Computed values

## Co$_2$Ag$_2$Cu$_3$ in No. 160
GGA-PBEsol results
formation energy per atom: 0.24 eV atom⁻¹